Compound & Symmetry & Case & Theory & Result \\
\hline
monoclinic Ga$_2$HgSe$_2$Te$_2$ & C2, no. 5 & - & hybrid DFT (HSE06) & computed E$_{gap}$ 1.47 eV \\
rhombohedral Ba$_3$NaSbO$_6$ & R-3c, no. 167 & neutral Na on the Sb site (Na$_\text{Sb}$), vs. pure elements, 44 atoms/cell & PET-OMat-S+D3(BJ) (machine-learned potential) & formation energy 8.03 eV \\